Calculated properties

- Hf2ZrCN2 (Fmmm): PET-OMat-S (machine-learned potential) atomic volume 12.1 Å3/atom
- Y3Sc2InN6 (P4/mmm): HSE12 atomic volume 13.2 Å3/atom
- monoclinic ordered Ba<sub>0.5</sub>Ca<sub>0.5</sub>N<sub>2</sub> (C2, #5), under biaxial strain of -3% in the (001) plane: PET-OMat-S (machine-learned potential) (remark: without LO-TO splitting) ω<sub>max</sub>(Γ) 1600 cm^-1
- CsK4Cl5 (Immm): PET-OMat-S (machine-learned potential) lowest Γ-point phonon frequency excluding acoustic modes (imaginary reported as negative) 38.02 cm^-1